compound	symmetry	system	functional	remark	effective mass of electrons [m_e]
AgAl3P2Te2	P-4m2	-	HSE06	-	0.40
La2YGa3N6	C2	-	PBEsol	-	0.73
La2Si2O7	C2/m	-	r²SCAN	-	0.68
Ba₂ZnPAs	P2₁/m	-	r²SCAN	-	0.32
BaSn2Te3	Pmc21	-	LDA	-	0.18
CaLaAgTe₃	P2₁/m	-	PBEsol+D3(BJ)	-	0.37
InAl₅As₆	C2	-	PBEsol	-	0.32
Li2PbGeCl6	R3	-	r²SCAN	doubtful	1.28
Sr₂PbF₆	Immm	-	PBEsol	-	0.86
Ba2In2O5	C2/m	-	WC	-	0.28
Zn₃P₂O₈	P-1	-	r²SCAN	-	0.43
Cs₃RbCd₂Pb₂	Pm	-	r²SCAN	-	0.53
CaZnGe2N4	I-4	-	r²SCAN	-	0.20
CaPS₃	R-3	-	LDA	-	0.96
YGe₂TaO₈	I-4m2	-	PBEsol	doubtful	1.53
K₃Cl₂I	P-3m1	-	HLE16	-	0.53
La₂YIn₃Se₄S₂	P-1	-	r²SCAN	-	1.14
SrO₄Cl₂	Ccce	two-dimensional structure, 1 monolayer	vdW-DF3-opt2	-	0.86
Ga₆AsP₄Sb	P1	-	r²SCAN	doubtful	0.24
Zn3SiGe2P6	C2	-	MN12-SX	-	0.20
Sn3ZnO4	Amm2	sheet, 2 layers	LDA	-	0.46
NaMgCuF₆	P312	-	PBEsol	doubtful	6.26
CuIn₂Se₃Cl	Cm	-	PBEsol	doubtful: the gap is so narrow that the bands may be inverted	0.12
Hg₃Zn₂Te₅	C2	-	r²SCAN	-	0.03